- CaTi2O4 in Cmcm: GFN1-xTB (tight binding) near-Fermi-level density of states (DOS, window half-width ≈ 0.4 eV) 0.845 states/eV per atom, G_Hill 123.9 GPa, Hill Young's modulus E_H 255.7 GPa, Voigt-Reuss-Hill Poisson ratio ν_VRH 0.032, longitudinal sound speed in the polycrystalline material 6.355 km s⁻¹, S-wave velocity of the polycrystalline material 4.419 km s⁻¹
- Fe2Pd5Au in Pbam: DFT (PBEsol) near-Fermi-level density of states (DOS, window half-width ≈ 0.4 eV) 1.033 states/eV per atom, spin polarization near the Fermi level -61.83 %, highest spin moment of any atom 3.319 Bohr magnetons
- TiTaIr2Co4 in P4mm: HSE06 hybrid DFT near-Fermi-level density of states (DOS, window half-width ≈ 0.4 eV) 0.304 states/eV per atom
- D03 Fe3Ga in Fm-3m, substitutional Pb on the Ga site (Pb_Ga), 1/8 substitution: r2SCAN meta-GGA near-Fermi-level density of states (DOS, window half-width ≈ 0.4 eV) 0.754 states/eV per atom, spin polarization near the Fermi level -55.97 %, highest spin moment of any atom 2.753 Bohr magnetons